First-principles data

- Ag2AlBO4 [I-4]: SevenNet-0 (machine-learned potential) frequency of the lowest Γ-point optical mode (negative values denote imaginary frequencies) 64.99 1/cm
- Rb2AgRhH6 [P-3m1]: mBEEF direction-averaged hole mass m_h (harmonic mean) 1.533 mₑ